First-principles data

TlYbS2 [R-3m] by r2SCAN meta-GGA → shear modulus G 27.2 GPa, modulus of elasticity 68.8 GPa, Poisson's coefficient ν 0.26, D_calc 7.24 g/cm³, bulk modulus under hydrostatic loading 48.5 GPa, universal elastic anisotropy index 0.51
BaMnRhO6 [P312] by r2SCAN shifted to the HSE06 gap → theoretical excess of the optical onset over the energy gap 0.23 eV, direct absorption edge (α = 10 μm⁻¹) 1.42 eV, absorption coefficient at 589 nm from direct transitions 43 per μm, limiting efficiency of a 0.5-micrometre-thick solar cell based on the direct absorption spectrum 25.0 %
Rb2CdCr2O8·2H2O [P-1] by r2SCAN meta-GGA → stiffness coefficient c24 -1.1 GPa, stiffness coefficient c25 -0.7 GPa, stiffness coefficient c26 -1.6 GPa, stiffness coefficient c34 2.6 GPa, stiffness coefficient c35 0.3 GPa, stiffness coefficient c36 -9.7 GPa
TbPtSn [Pnma] by r2SCAN meta-GGA → density of states at the Fermi level 0.44 per eV per atom
BaOs2Si2 [Fddd] by r2SCAN meta-GGA → small-sphere absorption in water over the 400–700 nm range 13 μm²/μm³, small-sphere absorption in water over the 700–1350 nm range 7.0 μm²/μm³
Zn(NO3)2 [Pa-3] by r2SCAN meta-GGA → bulk elastic modulus 50 GPa
EuAg2SnSe4 [I222], 151Eu Mössbauer spectrum by r2SCAN+rVV10 → isomer shift (IS) at the Eu site relative to EuF3 -13.9 mm/s, Eu Mössbauer quadrupole coupling constant e²qQ -5.02 mm/s, principal EFG component V_zz at the Eu site -3.99 ×10²¹ V/m², EFG asymmetry parameter η at the Eu site 0.10
LiSrSeCl [R-3m] by r2SCAN+rVV10 → Cl NQCC (absolute value) 1.58 MHz, Cl NQR frequency ν_NQR (highest line) 0.790 MHz